Simulation summary

magnesium aluminium hydride (space group P-3m1), 2D sheet, 2-layer-thick film; DFT (LDA); E_vac − E_CBM 3.50 eV
GaAl4P5 (space group I-4), (100) surface, 4.4 Å film; HSE06@PBE; E_vac − E_CBM 4.87 eV